DFT results

ZnGaInO₄ (#10), Tc-on-Ga substitution, ordered cation arrangement, net magnetization 3 μB (q = +1), 4 μB (q = 0); HSE; mass-weighted displacement ΔQ between the charge states (+1/0) 2.96 amu^½ Å; largest displacement of an atom between the charge states (+1/0) 0.27 Å
beta-silicon nitride (P6<sub>3</sub>/m), substitutional arsenic impurity at the nitrogen site (AsN), N site with 3 Si ligands, mean bond length 1.74 Å, net spin moment 1 μB when the charge is -1 and 0 μB when it is -2, metastable geometry at charge -1; DD-r2SCAN (remark: one charge is never the lowest (negative U)); transition level above valence band (-1/-2) 4.28 eV; transition level below conduction band (-1/-2) 2.67 eV